decomposition of CH3OH* to CH2OH* + H* on the (0001) surface of ruthenium precovered with ethylbenzene at 1.3 molecules per square nanometer, 1.59 nm² cell, PhEt: ethylbenzene | harmonic transition-state theory on rev-vdW-DF2 (remark: this method missed its lab check on clean surfaces' barriers; any barrier to entering the layer is left out) | log10 γ (reaction probability per gas-phase collision with the surface, no blocking by the layer, 300 °C) -4.4
the gas-phase dissociative ionization e⁻ + Mo(PhEt)(CO) → Mo(CO)⁺ + PhEt + 2 e⁻, PhEt: ethylbenzene | ωB97M-V//ωB97X-D3(BJ) (remark: not checked against measurements) | minimum energy thermochemically required for the reaction at 0 K 8.93 eV
Pca2_1 HfO2 (011) slab in vacuum (12 cation layers), P along c, 1 F⁻ adsorbed on the P+ surface and 1 F substituting for O on the P− surface per 37 Å² | r2SCAN+rVV10 (remark: not checked against measurements) | effective co-ordination number of cation layer 1, counting inwards from the face with positive bound polarisation charge 5.5 | effective co-ordination number of cation layer 2, counting inwards from the face with positive bound polarisation charge 6.5 | effective co-ordination number of cation layer 3, counting inwards from the face with positive bound polarisation charge 6.8 | effective co-ordination number of cation layer 4, counting inwards from the face with positive bound polarisation charge 6.7 | effective co-ordination number of cation layer 5, counting inwards from the face with positive bound polarisation charge 6.8 | effective co-ordination number of cation layer 6, counting inwards from the face with positive bound polarisation charge 6.8
CoSi2 [Fm-3m], Al on Co's site | RPBE + defect scattering theory (remark: not checked against measurements) | residual resistivity increase per at.% of defects, dilute limit 4.97 μΩ cm per at.%
Lu-doped layered hexagonal AlN (16.7% of cation sites, layers held flat), wz (0001) in-plane lattice, ε_∥ = +2%, 1 SQS, Al40Lu8N48 | r2SCAN+rVV10 | mean Bader charge on Al atoms 2.52 e | mean Bader charge on Lu atoms 1.91 e | mean Bader charge on N atoms -2.41 e
a stack of MoSe2, MoSe2 and WSe2 (bottom to top) in AbA BcB CbC stacking, sites lettered from the bottom, anions in capitals, strained to a common lattice | r2SCAN+rVV10 (remark: not checked against measurements) | Δz between the facing atomic planes of layers 1 and 2 (bottom layer = 1) 3.250 angstrom | Δz between the facing atomic planes of layers 2 and 3 (bottom layer = 1) 3.256 angstrom
OH-terminated α-cristobalite SiO2(101) with 4.9 single Si-OH groups per nm², band of the antisymmetric deformation of CH3 bonded to N (4 modes per cell) at the reacting site after the step O-H* + SiMe2(NMe2)2 → O-SiMe2(NMe2)* + HNMe2, A_cell = 1.6 nm² | GGA-PBEsol (remark: not checked against measurements; the product may have lower forms) | infrared band strength per cell for out-of-plane polarisation 14 km/mol
amorphous In-Ga-Zn oxide (In:Ga:Zn = 2:1:3), O atom (bonded to 2 In and 1 Zn; 3.55 Å from the defect) at an O vacancy holding two H (charge 0; as two H on metals; the missing O was bonded to 1 In, 1 Ga and 2 Zn; nearest metals Ga at 1.9 Å, Zn at 2.1 Å, Zn at 2.1 Å, In at 2.4 Å and Zn at 3.3 Å) | HSE06 on r2SCAN geometries (remark: such values missed their lab check; a learned potential made the glass; the sign means little, as η is near 1) | ¹⁷O C_Q 4.05 MHz
D513 Ni2Al3(11-20) with one adsorbed F atom per cell, in-plane cell area 135 Å² | PBEsol + Boltzmann transport (remark: the same calculation in r2SCAN missed its lab check on pure metals) | diffusivity of surface scattering, 1 - p (0 if perfectly specular) 0.261 | ⟨Δρ·d⟩ per surface, average over current directions, thick film 7.26 μΩ cm nm | thickness-normalized surface resistivity contribution, Δρ·t per surface, thick film, [0001] current direction 7.88 μΩ cm nm | thickness-normalized surface resistivity contribution, Δρ·t per surface, thick film, [1-100] current direction 6.64 μΩ cm nm | diffuse electron scattering cross section per defect 20.4 Å² | added resistivity × thickness versus the clean surface, scaled to one defect per nm² 5.67 μΩ cm nm
amorphous In-Ga-Zn oxide (In:Ga:Zn = 2:3:1), Zn atom (bonded to 4 O at 1.92 to 2.24 Å), defect-free, quenched sample 2 | r2SCAN with semicore states (remark: such values missed their lab check; a learned potential made the glass) | C_Q (e²qQ/h) of ⁶⁷Zn 30.0 MHz
Ta((CH3)3CN)(N(CH3)2)3 + CH3OH → Ta((CH3)3CNH)(N(CH3)2)3(CH3O) (addition, gas phase) | ωB97M-V//ωB97X-D3(BJ) | quantum tunnelling correction factor at 100 °C from the Eckart model for the highest transition state 1.3 | quantum tunnelling correction factor at 200 °C from the Eckart model for the highest transition state 1.2 | quantum tunnelling correction factor at 300 °C from the Eckart model for the highest transition state 1.1 | quantum tunnelling correction factor at 400 °C from the Eckart model for the highest transition state 1.1
the gas-phase reaction Ni(dmap)2 + HF → NiF(dmap) + Hdmap, dmap: 1-dimethylamino-2-propoxo | ωB97M(2)//PBE0-D3(BJ) (remark: not checked against measurements; the saddle lies below the separated products; far from the other functionals; a ground state's spin is unsure; the reactants first form a complex; the products need a change of spin; the barrier from the reactants' complex may be much higher) | one-step activation enthalpy at 298 K relative to the separated reactants 7.9 kJ/mol